First-principles data

compound; space group; system; theory; remark; electronic density of states near the Fermi level (within about 0.4 eV) [states/eV per atom]
Nb2Ti2CN3; Cmmm; neutral Ti vacancy, 32-atom cell; r²SCAN; -; 0.318
Ag6InSn; P4/mmm; -; revPBE; doubtful; 0.314
InAlPSb; P3m1; In-site Cd, site fraction 1/9; LDA; -; 0.132
B1 zirconium nitride; -; neutral interstitial H, 32 atoms/cell; GGA-PBE; -; 0.298